According to r2SCAN, Al3CoHf3Pd2 [#189] has a formation energy of -0.7 eV/atom. At the r2SCAN level, orthorhombic LaO3Y shows a mean Bader basin volume (La) of 19.1 Å³, a mean Bader basin volume (Y) of 12.1 Å³ and a mean Bader basin volume (O) of 15.1 Å³.